Computed values

Q: What does DFT (r2SCAN) give for tetragonal CsK₂Au₃ [P4/mmm, #123]?
A: The ρ_calc is 6.742 g cm⁻³, the mean nearest-neighbor separation is 3.440 Å, the a-axis lattice constant is 4.059 Å, the unit cell dimension c is 11.99 Å and the average of the 8 shortest interatomic distances from the K site is 3.406 Å.

Task: estimate the DFT (r2SCAN) result for HfRuCuSi2 [I-4m2].
Answer: formation energy per atom -0.56 eV/atom